Formula  Symmetry  Functional  Atomic volume [Å^3/atom]
L12 trinickel silicide  -  PET-MAD-S 1.6 (machine-learned potential)  10.4
trigonal VWCN  #156  GGA-PBE  9.7